Calculated properties

1. Si dangling bond back-bonded to two Si and one O near the interface of the HfO2/SiO2/Si(001) stack, 0.5 Å into the Si from interface 4, the lower (001) face of Si against SiO2, total charge +1, reaction: Si-H → bare Si + H in a nearby bond: DFT-HSE06 (remark: one path at one site in one model; this method missed its lab check) activation energy for the reverse reaction, Ea,r 0.90 eV
2. AlN(10-10), with one NH2 on each top Al and one H on each top N, reaction N-H* + N-Hf(NH2)3* → (N)2Hf(NH2)2* + NH3 (condensation; following N-H* + HfCl4 → N-HfCl3* + HCl and then N-HfCl3* + NH3 → N-HfCl2(NH2)* + HCl and then N-HfCl2(NH2)* + NH3 → N-HfCl(NH2)2* + HCl and then N-HfCl(NH2)2* + NH3 → N-Hf(NH2)3* + HCl; the grafted Hf is bonded to one NH and one NH2 of the surface), 0.93 nm² cell: r2SCAN+rVV10 E_ZPE(TS) − E_ZPE(initial state) -0.09 eV, zero-point vibrational contribution to the energy of reaction to the separated products -0.08 eV
3. NH2/NH-terminated β-Si3N4(0001) with 6.0 NH2 nm⁻² and 6.0 NH nm⁻², C atom (in C10H24N3W; bonded to N and 3 C; one of 2 alike) of the adsorbed product of the step N-H* + W(NtBu)2(NMe2)2 → N-W(NtBu)2(NMe2)* + HNMe2, θ = 0.67 nm⁻²: r2SCAN ΔSCF on r2SCAN+rVV10 geometries (remark: not checked against measurements; the product may have lower forms) core-level C 1s binding-energy shift (relative to C bonded to N and 3 C in gaseous W(NtBu)2(NMe2)2) -0.87 eV, initial-state part of the C 1s shift (relative to C bonded to N and 3 C in gaseous W(NtBu)2(NMe2)2) -0.14 eV, final-state (screening) part of the C 1s shift (relative to C bonded to N and 3 C in gaseous W(NtBu)2(NMe2)2) -0.73 eV
4. reaction Ti(CH3CH(CH3)O)4(NH2)* → Ti(CH3CH(CH3)O)3(NH2)* + CH3CH(CH3)O* on N/Ti-terminated TiN(100): r2SCAN+rVV10//rev-vdW-DF2 (remark: the same calculation in rev-vdW-DF2 missed its lab check) activation energy from the adsorbed reactant 1.43 eV
5. 3C-silicon carbide, substitutional In impurity at the Si site, -1 charge state, excluding phonon scattering by free carriers: r2SCAN + T-matrix and Boltzmann transport (remark: this method missed its lab check on dopants that give free carriers; the defect's scattering is probably a little low; may not be converged in the phonon mesh) κL at room temperature with 1 × 10¹⁷ defects/cm³ 500 W/m·K, lattice thermal conductivity at room temperature for a defect concentration of 1 × 10¹⁸ cm⁻³ 471 W/m·K, lattice thermal conductivity at room temperature for a defect concentration of 1 × 10¹⁹ cm⁻³ 380 W/m·K, kph (300 K, defect conc. 1e20 cm⁻³) 211 W/m·K
6. amorphous oxide of In and Zn in the atomic ratio 2:1, interstitial H (charge 0; as H on metal; nearest metals Zn at 1.7 Å, In at 2.3 Å, Zn at 2.4 Å, Zn at 2.6 Å and In at 3.2 Å): DFT-r2SCAN (remark: not checked against measurements; a learned potential made the glass; the structure isn't a minimum in HSE06; this form is never the stable one in HSE06) rms EPR linewidth ΔB_rms (whole pattern, In, Ga and H hyperfine structure) 20.0 mT, rms width of the whole ESR spectrum from In, Ga and H hyperfine coupling with the dominant nucleus omitted 13.9 mT, effective fraction of the ~170-atom cell over which the spin is delocalised (participation ratio) 0.046
7. otherwise H-saturated Si(001)(2×1), reaction SiHCl3(g) → SiCl3* + H* (dissociative adsorption) at the two atoms of one dimer (bare Si and bare Si), 2.36 nm² surface cell: r2SCAN+rVV10 (remark: not checked against measurements) pre-reaction adsorption energy, negative when bound -0.36 eV, reaction energy from separated reactants to product -2.56 eV
8. the reaction SiH2SiH2* → 2 SiH2* on Ru/Si-terminated CsCl-type RuSi(110): harmonic transition-state theory on optB88-vdW//rev-vdW-DF2 (remark: the same calculation in rev-vdW-DF2 missed its lab check on barriers) lg(k_rev/s⁻¹) at 300 °C, site-normalised, unit coverages 7.2